At the DFT (PBE) level, AlInP2 in P-4m2 shows a formation energy referenced to the F-43m phases of InP and AlP of 15.57 meV/atom.